When Fe<sub>4</sub>Rh<sub>4</sub>Pt<sub>5</sub> (space group #87) is calculated with r2SCAN + SOC, the orbital contribution to the Fe magnetic moment with spins oriented along the c axis is 0.073 Bohr magnetons, the orbital contribution to the Rh magnetic moment with spins oriented along the c axis is 0.045 Bohr magnetons, the Fe orbital moment for magnetization along the a axis is 0.068 Bohr magnetons and the Rh orbital moment for magnetization along the a axis is 0.042 Bohr magnetons.

When 197Au Mössbauer spectroscopy of Mg<sub>2</sub>AgAu (space group #123) is calculated with r2SCAN, the quadrupolar splitting for Au is 0.50 mm/s, the electric field gradient (EFG) V<sub>zz</sub> at gold nuclei is 4.72 ×10²¹ V/m² and the EFG asymmetry (Au) is 0.00.

When Nb on Hf's site in HfTiO4 (space group P2/c) (in the growth that favours it most) is calculated with r2SCAN with HSE06 band edges (remark: further charges may be stable), the defect formation energy of the +1 charge state for E<sub>F</sub> at the valence band edge is -3.03 eV and the defect formation energy of the 0 charge state for E<sub>F</sub> at the valence band edge is 0.50 eV.

We ran r2SCAN + SOC on LaAgSb2 (space group P4/nmm) (remark: The undoped crystal's own electrons and holes change the coefficient by 10 μV/K or more up to 10²¹ per cm³ at 300 K, up to 10²¹ at 600 K and up to 10²¹ at 900 K, and the second set's often at heavier doping and lower temperature too. Those values, of which some even have their sign reversed, hang on the overlap, and on giving electrons and holes the same relaxation time. r2SCAN can close a real gap) and found that its thermoelectric power of the undoped crystal parallel to the a axis at 300 K is -19 μV K⁻¹, its thermoelectric power of the undoped crystal parallel to the a axis at 600 K is -29 μV K⁻¹ and its thermoelectric power of the undoped crystal parallel to the a axis at 900 K is -31 μV K⁻¹.

We ran r2SCAN on NiPtZn3Sn2 (space group P63/mmc) and found that its electric field gradient (EFG) V<sub>zz</sub> at platinum nuclei is -7.33 ×10²¹ V/m² and its EFG asymmetry (Pt) is 0.00.

When 193Ir Mössbauer spectroscopy of Zr<sub>2</sub>MoIr (space group #123) is calculated with r2SCAN, the quadrupolar splitting for Ir is 4.07 mm/s, the electric field gradient (EFG) V<sub>zz</sub> at iridium nuclei is 26.4 ×10²¹ V/m² and the EFG asymmetry (Ir) is 0.00.

When amorphous Zr42Ti34Hf24 is calculated with r2SCAN (remark: a learned potential made the glass; the density missed its lab check), the mean coordination by solid-angle shells is 11.953 and the mean bond length by solid-angle shells is 3.077 Å.

When Rb<sub>3</sub>Hg<sub>2</sub>MnCl<sub>9</sub> (space group #164) is calculated with r2SCAN + SOC, the orbital moment per Mn atom for M ∥ [−0.23 −0.47 1] is 0.003 Bohr magnetons and the Mn orbital moment for magnetization along the a axis is 0.003 Bohr magnetons.

When HfSe<sub>3</sub>/BiOBr bilayer is calculated with r2SCAN+rVV10 with HSE06 band edges, the conduction-band offset (HfSe<sub>3</sub> minus BiOBr) is 0.279 eV.

When ErRe<sub>2</sub> (space group #194) is calculated with r2SCAN, the first (lowest) plasmon energy is 17.22 eV.

When the 197Au Mössbauer spectrum of Zr3Au2Zn7 (space group R-3m) is calculated with r2SCAN, the quadrupolar splitting for Au is -0.75 mm/s, the electric field gradient (EFG) V<sub>zz</sub> at gold nuclei is -7.07 ×10²¹ V/m² and the EFG asymmetry (Au) is 0.00.

When LaMnPt2 (space group R-3m) is calculated with r2SCAN + SOC, the orbital moment per Mn atom for M ∥ [0.50 1 −0.12] is 0.007 Bohr magnetons, the Mn orbital moment for magnetization along the a axis is 0.018 Bohr magnetons and the Pt orbital moment for magnetization along the a axis is 0.011 Bohr magnetons.